Computed values

Compound; System; Theory; Remark; Segregation energy from the same sort of site in bulk MoSi2 (negative if bound) at the most stable site [eV]
Si-on-Mo substitutional defect at a C11b MoSi2 (112)/[1-10] symmetric tilt boundary; 1.22 solute atoms per nm²; GGA-PBEsol; not checked against measurements; -2.18